Computed values

Q: What does r2SCAN give for ZrTiAg in #107 (+1% strain applied along the [100] axis)?
A: The mean density of states in a window of roughly ±0.2 eV centred on E_F is 0.573 states/eV per atom, the mean Fermi velocity ⟨v_F⟩ is 3.581 10⁵ m/s, the strain energy E_s is 0.610 meV/atom and the σ (uniaxial, tension positive) is 1.049 GPa.